DFT results

crystal  space group  method  result
rhombohedral Rb4HgAs2  R-3m, rhombohedral  r²SCAN+rVV10  in-plane (ab) hole effective mass 2.2 m₀; hole effective mass along the c axis 5.5 m₀
orthorhombic Sr2HfO4  Pbam, orthorhombic  r2SCAN meta-GGA  hole effective mass along the b axis 1.7 m₀; hole effective mass along the c axis 2.2 m₀; m_h* along a 6.6 m₀
tetragonal Ba4Ce3O10  I4/mmm, tetragonal  r2SCAN meta-GGA  in-plane (ab) hole effective mass 3.2 m₀
hexagonal Mn3TiO8  P63mc, hexagonal  r²SCAN+U  in-plane (ab) hole effective mass 3.2 m₀; hole effective mass along the c axis 2.6 m₀
rhombohedral Rb3NbPoSe3  R3m, rhombohedral  r²SCAN+rVV10  in-plane (ab) hole effective mass 3.5 m₀; hole effective mass along the c axis 1.7 m₀
orthorhombic ZrGeTe3Se  Cmc21, orthorhombic  r²SCAN+rVV10  hole effective mass along the c axis 0.33 m₀; hole effective mass along the b axis 0.56 m₀; m_h* along a 0.93 m₀
triclinic C18H24Cl2N4O2  P-1, triclinic  r²SCAN+rVV10  effective hole mass along a direction 9° from the a axis 3.4 m₀; m_h at 4° to [001] 15 m₀
rhombohedral In2GaCrBr6  R-3, rhombohedral  r²SCAN+U+rVV10  in-plane (ab) hole effective mass 0.44 m₀; hole effective mass along the c axis 0.50 m₀
inverse trirutile V2WO6  -  r²SCAN+U  in-plane (ab) hole effective mass 3.9 m₀; hole effective mass along the c axis 16 m₀
monoclinic NbVO4  C2/c, monoclinic  r²SCAN+U  hole effective mass at 7° from the a* axis 5.2 m₀; hole effective mass along the b axis 6.1 m₀; m_h at 7° to [001] 7.4 m₀
rhombohedral MgIn2SnO6  R3, rhombohedral  r2SCAN meta-GGA  in-plane (ab) hole effective mass 3.1 m₀; hole effective mass along the c axis 3.0 m₀
Tl3LaPu2Te6  C2/m  r²SCAN+rVV10  hole effective mass at 6 degrees from the direction perpendicular to the ab plane 0.62 m₀; hole effective mass along the b axis 0.68 m₀; effective hole mass along a direction 6° from the a axis 0.82 m₀
monoclinic Cs3La2NpS6  C2/m, monoclinic  r²SCAN+rVV10  m_h* along a 21 m₀; hole effective mass along the b axis 26 m₀
hexagonal Cs3Te2S  P-62m, hexagonal  r²SCAN+rVV10  in-plane (ab) hole effective mass 22 m₀; hole effective mass along the c axis 0.77 m₀
triclinic C10H5Cl2NO2  P-1, triclinic  r²SCAN+rVV10  hole mass m_h at 9 degrees from [111] 3.7 m₀; hole mass m_h at 10 degrees from [1−10] 18 m₀; hole mass m_h at 10 degrees from [11−1] 37 m₀
Sr4HfZr3O12  P-1  r2SCAN meta-GGA  effective hole mass along a direction 12° from the a axis 3.7 m₀; hole effective mass at 3 degrees from the direction perpendicular to the ab plane 4.2 m₀; hole mass 11° off the (010) normal 4.9 m₀
trigonal Sr2Bi2S5  P-3m1, trigonal  r²SCAN+rVV10  in-plane (ab) hole effective mass 0.87 m₀
monoclinic Na4CmO4  C2/m, monoclinic  r2SCAN meta-GGA  hole effective mass along the b axis 1.4 m₀; effective hole mass along a direction 5° from the a axis 14 m₀
rhombohedral RbCdAsO4  R-3, rhombohedral  r2SCAN meta-GGA  in-plane (ab) hole effective mass 5.0 m₀
Cd2Ga3CrO8  R-3m  r²SCAN+U  in-plane (ab) hole effective mass 15 m₀
trigonal Ba2(OH)2ICl  P3m1, trigonal  r2SCAN meta-GGA  in-plane (ab) hole effective mass 1.4 m₀
triclinic C16H15FO4  P-1, triclinic  r²SCAN+rVV10  hole effective mass at 18° from the a* axis 42 m₀
trigonal HgAsO3  P-31m, trigonal  r2SCAN meta-GGA  in-plane (ab) hole effective mass 1.9 m₀; hole effective mass along the c axis 0.37 m₀
MgMn3O7  R-3  r²SCAN+U  in-plane (ab) hole effective mass 5.5 m₀; hole effective mass along the c axis 7.1 m₀
tetragonal Cs3VOF5  I4mm, tetragonal  r²SCAN+U  in-plane (ab) hole effective mass 43 m₀
monoclinic C6H10CoO6  C2/c, monoclinic  r²SCAN+U+rVV10  hole effective mass at 8 degrees from the direction perpendicular to the ab plane 13 m₀; hole effective mass along the b axis 23 m₀; effective hole mass along a direction 8° from the a axis 32 m₀
monoclinic Eu6Mg7H26  C2/m, monoclinic  r2SCAN meta-GGA  hole effective mass along the b axis 7.3 m₀; effective hole mass along a direction 17° from the a axis 32 m₀
RbTl2SmBr6  R3  r²SCAN+rVV10  in-plane (ab) hole effective mass 2.0 m₀; hole effective mass along the c axis 7.8 m₀
monoclinic LiSr2Be(B2O5)(BO3)  P21/c, monoclinic  r2SCAN meta-GGA  effective hole mass along a direction 3° from the a axis 8.8 m₀; hole effective mass along the b axis 25 m₀; hole effective mass at 3 degrees from the direction perpendicular to the ab plane 44 m₀
monoclinic Ag4P2S7  C2/c, monoclinic  r2SCAN meta-GGA  effective hole mass along a direction 10° from the a axis 0.74 m₀; hole effective mass along the b axis 3.1 m₀; hole effective mass at 10 degrees from the direction perpendicular to the ab plane 12 m₀
triclinic C12H7ClFN3  P-1, triclinic  r²SCAN+rVV10  effective hole mass along a direction 22° from the a axis 19 m₀; hole mass m_h at 7 degrees from [11−1] 31 m₀
orthorhombic LiZnPO4·H2O  Pca21, orthorhombic  r2SCAN meta-GGA  hole effective mass along the b axis 8.8 m₀; hole effective mass along the c axis 30 m₀; m_h* along a 48 m₀